Compound & Space group & System & experimental value & Functional & Remark & Result \\
\hline
BaNb$_{7}$O$_{9}$ & #123 & gallium substituting for niobium ($\mathrm{Ga_{Nb}}$) (site 3 of 3), 1 out of 14 & - & BEEF-vdW & doubtful: it includes the strain energy of another functional's geometry & substitutional energy 2.08 eV \\
Nb$_{3}$CrAl$_{2}$C$_{2}$ & #156 & - & - & PET-OMat-S (machine-learned potential) & - & bulk modulus K 160 GPa \\
Ti4MoC5 & R-3m & - & - & r2SCAN & - & cell length a 3.055 Å; c 37.66 Å \\
RbLiZnO$_{2}$ & #12 & sulfur substituting for oxygen ($\mathrm{S_{O}}$) (3-fold site), x_S = 12.5% & - & HSE06 & - & cell length a 10.92 Å; unit cell dimension b 3.494 Å; c 8.887 Å; avg. dopant–NN distance (3 neighbors) 2.415 Å; atomic volume change ΔΩ/Ω$_{0}$ 9.953 % \\
ordered GaP$_{0.2}$As$_{0.6}$Sb$_{0.2}$ & #8 & - & - & LDA & doubtful: the gap is so narrow that the bands may be crossed or inverted & theoretical bandgap 0.09 eV \\
Rb$_{2}$MnHgCl$_{6}$(1 0 0) surface & #225 & 7.2 Å thick film & - & MACE-MPA-0 (machine-learned potential) & not the ground state & γ$_{surf}$ 0.14 J/m^2 \\
TiCu$_{7}$Au$_{2}$ & #12 & - & - & PBEsol & - & density of states N(E) averaged over approximately E$_{F}$ ± 0.4 eV 0.460 states/eV per atom; formation energy referenced to the C2/m phases of TiAu$_{9}$ and TiCu$_{9}$ -19.79 meV per atom \\
In2Ga3P5 & Imm2 & - & Ga0.6In0.4P (alloy, F-43m): optical gap 1.85 eV (continuous film 3-3.5 nm thick on GaP(111), ion-implanted and annealed, light absorption edge extrapolation) & optB88-vdW & - & theoretical bandgap 0.91 eV \\
Zr$_{2}$Co$_{2}$Au(1 0 0) surface & #127 & 10.4 Å thick film & - & HSE06 & doubtful: it includes the strain energy of another functional's geometry & γ$_{surf}$ 2.05 J/m^2 \\
KTaO3 & Pm-3m & W substituting for K, 1 in 8 & undoped KTaO3 (Pm-3m): band gap 3.4 eV & HSE06 & doubtful: the moment doesn't fit the electron count, so bands are partly filled on this k-mesh & theoretical maximum bandgap in the neighbourhood of the Fermi energy 2.361 eV; theoretical gap between the highest occupied and lowest unoccupied levels 0.000 eV; net μ$_{spin}$ per cell 3.75 Bohr magnetons; largest local spin magnetic moment μ$_{spin}$ 3.010 Bohr magnetons \\
YCo$_{2}$Si$_{2}$(1 0 0) surface & #139 & 11.5 Å thick film & - & PET-OMat-S (machine-learned potential) & - & γ$_{surf}$ 2.02 J/m^2 \\
Ti5AlPb2 & I4/mcm & - & - & optPBE-vdW & - & density of states N(E) averaged over approximately E$_{F}$ ± 0.4 eV 1.167 states/eV per atom \\
ordered TiRhAs$_{0.75}$P$_{0.25}$ & #215 & - & - & r2SCAN & - & formation enthalpy -1.03 eV per atom \\
TaNb$_{2}$Mo$_{2}$Si$_{10}$ & #69 & neutral molybdenum vacancy ($\mathrm{V_{Mo}}$), simulation box of 45 atoms & - & vdW-DF3-opt1 & - & density of states N(E) averaged over approximately E$_{F}$ ± 0.4 eV 0.369 states/eV per atom \\
rutile chromium dioxide(1 0 0) surface & - & 11.0 Å thick film & - & vdW-DF-cx & - & γ$_{surf}$ 1.44 J/m^2 \\
CaMgCu & #57 & - & - & LDA & - & theoretical bandgap 0.00 eV \\
MgLa$_{2}$Ni$_{4}$Ge$_{3}$ & #115 & - & - & BEEF-vdW & - & density of states N(E) averaged over approximately E$_{F}$ ± 0.4 eV 0.730 states/eV per atom \\
V$_{2}$MoIr & #225 & tungsten substituting for vanadium ($\mathrm{W_{V}}$), 1 out of 16 & - & r2SCAN & - & substitutional energy 1.16 eV \\
MgHf$_{2}$C(11$\bar{2}$0) surface & #160 & 8.1 Å thick film & - & r2SCAN & - & γ$_{surf}$ 2.06 J/m^2 \\
Cr$_{2}$TiHf$_{2}$N$_{5}$ & #44 & - & - & PBEsol & - & formation enthalpy -1.40 eV per atom \\
Y$_{3}$CoNi$_{2}$ & #123 & neutral cobalt antisite on the yttrium site ($\mathrm{Co_{Y}}$) (next to 8 Ni), simulation box of 24 atoms & - & BEEF-vdW & - & density of states N(E) averaged over approximately E$_{F}$ ± 0.4 eV 0.783 states/eV per atom \\
Sc2Ni5Cu5 & Pmmm & - & - & r2SCAN & - & cell length a 3.941 Å; unit cell dimension b 4.796 Å; c 8.255 Å \\
L12 Ni$_{3}$Fe(3 1 1) surface & #221 & 5.3 Å thick film & - & r2SCAN & - & density of states N(E) averaged over approximately E$_{F}$ ± 0.2 eV 0.766 states/eV per atom; near-E$_{F}$ spin polarization -61.76 %; largest local spin magnetic moment μ$_{spin}$ 3.312 Bohr magnetons \\
ordered W$_{0.2}$Mo$_{0.8}$Rh & #123 & - & - & WC & - & formation enthalpy -0.19 eV per atom \\
ErRuAuSn & #119 & - & - & r2SCAN & - & cell volume per atom 19.1 Å³/atom \\
Pd$_{2}$ZnIn(1 1 0) surface & #225 & 4.4 Å thick film & - & r2SCAN & - & density of states N(E) averaged over approximately E$_{F}$ ± 0.2 eV 0.418 states/eV per atom \\
ordered RbCl$_{0.2}$I$_{0.8}$(0 0 1) surface & #71 & 12.7 Å thick film & - & PBEsol & - & γ$_{surf}$ 0.19 J/m^2 \\
Sr$_{2}$MgS$_{2}$I$_{2}$ & #139 & - & - & N12 & - & ε$_{∞}$ (isotropic average) 4.700; isotropically averaged refractive index n(λ → ∞) 2.168; double refraction (n$_{e}$ − n$_{o}$) 0.028 \\
nickel perrhenate (NiRe$_{2}$O$_{8}$) & #164 & two-dimensional crystal, layer count 1 & - & r2SCAN+rVV10 & doubtful & conduction-band effective mass 2.98 m0 \\
orthorhombic copper zinc silicon sulfide & - & bismuth substituting for zinc ($\mathrm{Bi_{Zn}}$), 1 out of 4 & - & r2SCAN+D4 & - & net μ$_{spin}$ per cell 1 Bohr magnetons; largest local spin magnetic moment μ$_{spin}$ 0.295 Bohr magnetons \\
AgInHfS$_{4}$ & #74 & neutral hafnium vacancy ($\mathrm{V_{Hf}}$), 56-atom supercell, elemental reference states & - & MS-B86bl & doubtful: it includes the strain energy of another functional's geometry & E$_{f}$ 8.58 eV \\
SrMgPt2Sn & I-4m2 & (100) surface, 4.3 Å film & - & r2SCAN & - & theoretical bandgap 0.00 eV \\